{"formula": "yttrium selenide fluoride", "sg": "P63/mmc", "case": "I at the Se position, 1-in-8 replacement", "xc": "DFT (LDA)", "theoretical largest eigenvalue gap in the neighborhood of the Fermi level [eV]": 1.706, "theoretical occupied-unoccupied gap [eV]": 0.000}
{"formula": "Ti6ZnBi", "sg": "Pm-3", "case": "Pb at the Bi position, 1-in-4 replacement", "xc": "DFT-r2SCAN", "substitution energy E_sub [eV]": 0.10}
{"formula": "TiMo3S2Se6", "sg": "P3m1", "case": "Bi at the Mo position (site 2 of 3), 1-in-12 replacement", "xc": "GFN1-xTB (tight binding)", "remark": "doubtful: it relaxed to a cell whose proportions differ from the given one's by over 8%", "electronic density of states near the Fermi level (within about 0.4 eV) [states/eV per atom]": 0.410}
{"formula": "gamma-manganese tetraphosphide", "case": "Ru at the Mn position (site 2 of 2), 1-in-8 replacement", "xc": "WC", "remark": "doubtful: it includes the strain energy of another functional's geometry", "substitution energy E_sub [eV]": 0.30}